Computed values

According to r2SCAN ΔSCF, an In atom (neighbours O at 2.09, 2.10, 2.17, 2.20, 2.23 and 2.31 Å; nearest metal In at 3.14 Å) in amorphous In-Ga-Zn oxide (In:Ga:Zn = 3:1:1) (defect-free, quenched sample 3) (remark: not checked against measurements; a learned potential made the glass) has a ΔBE(In 3d) relative to the In mean in the defect-free film of -0.28 eV.

According to r2SCAN + dilute-defect thermodynamics, a missing Si atom in lanthanum disilicide in I4₁/amd (remark: this method missed its lab check on diffusion in compounds) has an effective defect formation energy E_f,eff from the local Arrhenius slope of concentration at 300 °C, stoichiometric compound of 0.75 eV, an apparent defect formation energy at 300 °C, 0.2 at.% excess La of 0.00 eV and an apparent defect formation energy at 300 °C, 0.2 at.% excess Si of 1.14 eV.

According to rev-vdW-DF2, Al(Me-amd)(CH3) adsorbed on Rh(111) (Me-amd: N,N'-dimethylacetamidinate) has a net Bader charge of the adsorbate of 0.50 e, a ΔΦ upon adsorption (1 adsorbate per 1.01 nm²) of -1.13 eV and a largest harmonic frequency of the adsorbed species of 3041 cm⁻¹.

According to RPBE, the Al adatom on Al/Ni-terminated D513 Ni2Al3(11-20) (ideal cut) (remark: not checked against measurements; its lowest form is Al on Ni's site plus Ni adatom; this ideal face wouldn't be stable in equilibrium) has an effective formation energy E_f,eff at T = 300 °C, referenced to the stoichiometric bulk of -0.36 eV.